DFT results

Mg6GaSi2 (Immm) by r²SCAN → lightness in the CIE L*a*b* color space 85, a* value 2, CIE b* -3, chroma C* 3
La5Zr3N8 (R-3m) by r²SCAN → lightness in the CIE L*a*b* color space 46, a* value -6, CIE b* -14, chroma C* 15
Ca2Pt4Ge3Sb (P-4m2) by r²SCAN → lightness in the CIE L*a*b* color space 79, a* value 3, CIE b* 10, chroma C* 10
La3MgNi8 (R3m) by r²SCAN → lightness in the CIE L*a*b* color space 79, a* value 0.00, CIE b* 2, chroma C* 2
CaLa3In4 (P4/mmm) by r²SCAN → lightness in the CIE L*a*b* color space 82, a* value -1, CIE b* 3, chroma C* 4
MgCu4Al3 (P4/mmm) by r²SCAN → lightness in the CIE L*a*b* color space 88, a* value -1, CIE b* -2, chroma C* 2
Ca2Rh2Sn (P4/mbm) by r²SCAN → lightness in the CIE L*a*b* color space 76, a* value -2, CIE b* -3, chroma C* 4
La2Pt4GeP3 (P-4m2) by r²SCAN → lightness in the CIE L*a*b* color space 72, a* value -1, CIE b* -1, chroma C* 1
Y4GeSb2Se (P2/m) by r²SCAN+rVV10 → lightness in the CIE L*a*b* color space 67, a* value 0.00, CIE b* 4, chroma C* 4
Ti2RhCu (P4/mmm) by r²SCAN → lightness in the CIE L*a*b* color space 73, a* value 7, CIE b* 3, chroma C* 7
Ru6Al5Si (Cmmm) by r²SCAN → lightness in the CIE L*a*b* color space 58, a* value 17, CIE b* -14, chroma C* 22
Pt3Cu4Au (I4/mmm) by r²SCAN → lightness in the CIE L*a*b* color space 81, a* value 2, CIE b* 1, chroma C* 2
Rh2Zn2Si (P4/mbm) by r²SCAN → lightness in the CIE L*a*b* color space 74, a* value 3, CIE b* 5, chroma C* 6
Y4Rh2In5 (P2/m) by r²SCAN → lightness in the CIE L*a*b* color space 80, a* value 3, CIE b* 10, chroma C* 10
Y4C2Te (R-3m) by r²SCAN+rVV10 → lightness in the CIE L*a*b* color space 65, a* value 2, CIE b* 0.00, chroma C* 2
Hf5Sb (C2/m) by r²SCAN → lightness in the CIE L*a*b* color space 77, a* value 3, CIE b* 2, chroma C* 3
Fe4Co2GeSi (P-4m2) by r²SCAN → lightness in the CIE L*a*b* color space 82, a* value -1, CIE b* 6, chroma C* 6
Cu4AuZn5 (P4/mmm) by r²SCAN → lightness in the CIE L*a*b* color space 85, a* value 19, CIE b* 19, chroma C* 27
Sr3Ir4Zn2 (C2/m) by r²SCAN → lightness in the CIE L*a*b* color space 73, a* value -2, CIE b* 3, chroma C* 3
Ta2Ir2In (P4/mbm) by r²SCAN → lightness in the CIE L*a*b* color space 79, a* value 0.00, CIE b* -1, chroma C* 1
MgAu6Zn5 (Immm) by r²SCAN → lightness in the CIE L*a*b* color space 87, a* value 2, CIE b* -5, chroma C* 5
PdGaSn3 (C2/m) by r²SCAN → lightness in the CIE L*a*b* color space 89, a* value 0.00, CIE b* 1, chroma C* 1
TaNiS3 (P21/m) by r²SCAN+rVV10 → lightness in the CIE L*a*b* color space 67, a* value -2, CIE b* 3, chroma C* 3
La2SnSi2 (P4/mbm) by r²SCAN → lightness in the CIE L*a*b* color space 78, a* value 0.00, CIE b* 1, chroma C* 2